Simulation summary

NaNiTe [P4/nmm] | r2SCAN+rVV10 | bulk modulus: 45 GPa